Simulation summary

Task: estimate the r2SCAN+rVV10 result for the reaction Si3H8(g) → Si2H5* + SiH3* (dissociative adsorption) at two neighbouring atoms of a step's edge (bare Si and bare Si) on 2×1-reconstructed Si(001) with unrebonded SB steps, otherwise H-terminated (in-plane supercell area 4.73 nm²) (remark: not checked against measurements).
Answer: adsorption energy before reaction (negative if bound) -0.47 eV and reaction energy (from the separated reactants to the product) -2.47 eV

Task: estimate the RPBE//r2SCAN+rVV10 result for the etch step (*O)3Sn(OH) + HF(g) → (*O)3SnF + H2O(g) (HF replacing OH; Sn in place of the reacting Si atom) on α-cristobalite SiO2(101) with 4.9 single silanols per nm² (1.63 nm² cell) (remark: not checked against measurements; a lower adsorbed state, with the proton already passed, may exist).
Answer: adsorption energy before reaction (negative if bound) -0.37 eV

Task: estimate the r2SCAN+rVV10 result for the reaction Si2H6(g) + H* → SiH3* + SiH4(g) (exchange with a surface group; the molecule's Si atom gives one of its own H atoms to the leaving group, and takes the surface's) at a surface Si atom on H-passivated Si(001)-(2×1) with one Ge atom immediately below the reaction site (in-plane supercell area 2.36 nm²) (remark: not checked against measurements).
Answer: adsorption energy before reaction (negative if bound) -0.34 eV, reaction energy (from the separated reactants to the separated products) -0.29 eV, reaction energy (from the separated reactants to the adsorbed products, before desorption) -0.43 eV and desorption energy of the gaseous product 0.14 eV

Task: estimate the RPBE//r2SCAN+rVV10 result for the etch step (*N)2SiF2 + CH2F2(g) → (*N)SiF3 + *N(CH2F) (CH2F2 breaking the Si-N back bond; once the site has reacted with 1 HF; the site also has a dative bond to *NH2) on β-Si3N4 (0001) slab with 6.0 surface NH2 and 6.0 surface NH per square nanometer (1.50 nm² slab cell) (remark: not checked against measurements).
Answer: adsorption energy before reaction (negative if bound) -0.02 eV and reaction energy (from the separated reactants to the product) 1.36 eV

Task: estimate the HSE06-D3(BJ)//r2SCAN+rVV10 result for the reaction O-H* + SiH3(NiPr2) → O-SiH3* + HNiPr2 (first ligand exchange) on hydroxylated α-Al2O3(0001), with 15.3 bridging OH per nm² (1.37 nm² cell) (remark: not checked against measurements).
Answer: adsorption energy before reaction (negative if bound) -0.76 eV, reaction energy (from the separated reactants to the separated products) -0.71 eV, reaction energy (from the separated reactants to the separated products, at the best site found) -0.91 eV, reaction energy (from the separated reactants to the adsorbed products, before desorption) -1.34 eV and desorption energy of the gaseous product 0.63 eV

Q: What does rev-vdW-DF2//r2SCAN+rVV10 give for the ligand transfer F* + Hhfac → hfac* + HF, which hands hfac to a top Ga atom (originally bonded to 3 F and 2 O) on fluorinated β-Ga2O3(010) with 11.6×10¹⁴ F/cm² (1.37 nm² slab cell) (remark: not checked against measurements; the surface is metastable, as it has a lower form)?
A: The adsorption energy before reaction (negative if bound) is -1.11 eV, the reaction energy (from the separated reactants to the separated products) is -0.28 eV, the reaction energy (from the separated reactants to the adsorbed products, before desorption) is -1.00 eV, the desorption energy of the gaseous product is 0.72 eV and the reaction energy (from the separated reactants to the separated products, in the surface's lowest form found) is -0.43 eV.

Q: What does HSE06-D3(BJ)//r2SCAN+rVV10 with a CCSD(T) cluster correction give for the reaction SiH3Cl(g) → SiH2Cl* + H* (dissociative adsorption) at two bonded surface atoms (bare Ge and bare Ge) on otherwise H-passivated Ge(110) surface (in-plane supercell area 1.36 nm²) (remark: not checked against measurements)?
A: The adsorption energy before reaction (negative if bound) is -0.38 eV and the reaction energy (from the separated reactants to the product) is -1.79 eV.

Task: estimate the r2SCAN+rVV10 result for the reaction AsH3(g) → AsH2* + H* (dissociative adsorption) at the two atoms of one dimer (bare Ge and bare Ge) on Si0.75Ge0.25 (001) 2x1, clean, fully strained to Si, in-plane strain −1.0% (in-plane supercell area 2.36 nm²) (remark: not checked against measurements; one random arrangement of the alloy; the adsorbed state is at another site).
Answer: adsorption energy before reaction (negative if bound) -0.97 eV

Task: estimate the ωB97M-V//r2SCAN+rVV10 result for the reaction SiH3Cl(g) → SiH3* + Cl* (dissociative adsorption; SiH3 goes to the C atom and Cl to the Si atom) at two bonded surface atoms (bare Si and bare C) on otherwise hydrogen-covered 4H-SiC(11-20) (in-plane supercell area 1.07 nm²) (remark: not checked against measurements).
Answer: adsorption energy before reaction (negative if bound) -0.72 eV and reaction energy (from the separated reactants to the product) -2.86 eV

Task: estimate the ωB97M-V//r2SCAN+rVV10 result for the ligand transfer O* + PCl3 → O-PCl2* + Cl*, which hands Cl to a top Hf atom (originally bonded to 6 O) on m-HfO2(-111), clean surface (1.31 nm² slab cell) (remark: not checked against measurements).
Answer: adsorption energy before reaction (negative if bound) -1.12 eV